Crystal	Symmetry	Functional	Result
YBi₁₅O₂₄ (yttrium bismuth oxide)	Pm, No. 6	r2SCAN	electron density of states mass 0.36 m_e; effective density of conduction states at 300 K 5.4e+18 per cm³; distance to the next conduction band 0.49 eV; hole mass 4.0 m_e; hole density of states mass 4.3 m_e; effective density of valence states at 300 K 2.2e+20 per cm³
C13H22O3	P21	r²SCAN+rVV10	electron density of states mass 21 m_e; effective density of conduction states at 300 K 2.4e+21 per cm³; distance to the next conduction band 0.00 eV; hole mass 14 m_e; hole density of states mass 11 m_e; effective density of valence states at 300 K 8.7e+20 per cm³
Ag6V2O5(AsO4)2	C2/c	r2SCAN	electron density of states mass 4.3 m_e; effective density of conduction states at 300 K 2.3e+20 per cm³; distance to the next conduction band 0.00 eV; hole mass 14 m_e; hole density of states mass 9.0 m_e; effective density of valence states at 300 K 6.8e+20 per cm³
MgVF₅ (magnesium vanadium fluoride)	P2₁/c, No. 14	r²SCAN+U	electron density of states mass 25 m_e; effective density of conduction states at 300 K 3.2e+21 per cm³; distance to the next conduction band of its spin 0.00 eV; distance to the conduction bottom of the other spin 1.26 eV; hole density of states mass 28 m_e; effective density of valence states at 300 K 3.7e+21 per cm³
UFrSbO₆	Imma, No. 74	r2SCAN	electron density of states mass 19 m_e; effective density of conduction states at 300 K 2.1e+21 per cm³; distance to the next conduction band 0.00 eV; hole mass 1.7 m_e; hole density of states mass 1.6 m_e; effective density of valence states at 300 K 4.9e+19 per cm³
Na₅PuO₄ (sodium plutonium oxide)	C2/m, No. 12	r2SCAN	electron density of states mass 0.81 m_e; effective density of conduction states at 300 K 1.8e+19 per cm³; distance to the next conduction band of its spin 0.58 eV; hole mass 1.5 m_e; hole density of states mass 1.7 m_e; effective density of valence states at 300 K 5.6e+19 per cm³
SnLiAsF₆	P3, No. 143	r²SCAN+rVV10	electron density of states mass 2.0 m_e; effective density of conduction states at 300 K 7.2e+19 per cm³; distance to the next conduction band 0.63 eV; hole mass 6.1 m_e; hole density of states mass 8.5 m_e; effective density of valence states at 300 K 6.2e+20 per cm³
K₂ZrI₆O₁₈	R-3, No. 148	r2SCAN	electron density of states mass 4.1 m_e; effective density of conduction states at 300 K 2.1e+20 per cm³; distance to the next conduction band 0.07 eV; hole mass 4.2 m_e; hole density of states mass 4.3 m_e; effective density of valence states at 300 K 2.3e+20 per cm³
K₂HfTiO₅ (potassium hafnium titanium oxide)	Cmc2₁, No. 36	r2SCAN	electron density of states mass 14 m_e; effective density of conduction states at 300 K 1.4e+21 per cm³; distance to the next conduction band 0.00 eV; hole mass 8.5 m_e; hole density of states mass 16 m_e; effective density of valence states at 300 K 1.6e+21 per cm³
Mn₂GeI₆	P-31m, No. 162	r²SCAN+U+rVV10	electron density of states mass 3.1 m_e; effective density of conduction states at 300 K 1.4e+20 per cm³; distance to the next conduction band of its spin 0.00 eV; hole mass 1.6 m_e; hole density of states mass 2.4 m_e; effective density of valence states at 300 K 9.4e+19 per cm³
SrRhSbO6	P312	r2SCAN	electron density of states mass 29 m_e; effective density of conduction states at 300 K 3.9e+21 per cm³; distance to the next conduction band of its spin 0.00 eV; hole mass 2.0 m_e; hole density of states mass 3.5 m_e; effective density of valence states at 300 K 1.7e+20 per cm³
K₃CePu₂Se₆ (potassium cerium plutonium selenide)	C2/m, No. 12	r²SCAN+rVV10	electron density of states mass 10 m_e; effective density of conduction states at 300 K 8e+20 per cm³; distance to the next conduction band of its spin 0.02 eV; distance to the conduction bottom of the other spin 1.00 eV; hole density of states mass 18 m_e; effective density of valence states at 300 K 1.9e+21 per cm³